{"formula": "amorphous InGaZnO4", "case": "O atom (bonded to 3 In and 1 Ga; to 2 In and 1 Ga without the defect; 3.96 Å from the defect) at an O vacancy (charge 0; the missing O was bonded to 1 Ga and 2 Zn; nearest metals Ga at 1.5 Å, Zn at 1.5 Å, Zn at 2.2 Å, Ga at 3.2 Å and Ga at 3.6 Å)", "xc": "LAK on r2SCAN geometries", "remark": "such values missed their lab check; a learned potential made the glass", "¹⁷O quadrupole coupling C_Q (eQV_zz/h) [MHz]": 2.80}